Calculated properties

AgAsBeO4 (I-4, no. 82) by r²SCAN -> silver electric field gradient (V_zz) 6.80 ×10²¹ V/m², asymmetry parameter η of the Ag EFG tensor 0.00, beryllium electric field gradient (V_zz) 0.035 ×10²¹ V/m², asymmetry parameter η of the Be EFG tensor 0.00, abs(C_Q) for Be 0.045 MHz, highest-frequency Be NQR line 0.023 MHz
W3B2 (P4/mbm) by r²SCAN -> average Bader volume of W 13.2 Å3, average Bader volume of B 8.9 Å3
Ti6Al2C (Fm-3m) by r²SCAN -> CIELAB lightness 76, colour parameter a* 1, b* (CIELAB color) -7, CIELAB chroma C* 7
Ba3BiO9Rh2 (P-3m1, no. 164) by r²SCAN -> plasma energy 0.97 eV, √⟨v_F²⟩ 1.60 ×10⁵ m/s, interconnect figure of merit ρλ 90.1 ×10⁻¹⁶ Ω m², minimum plasma frequency 0.66 eV, largest intraband plasma frequency 1.10 eV, resistivity–mean free path product along the best axis 74.9 ×10⁻¹⁶ Ω m²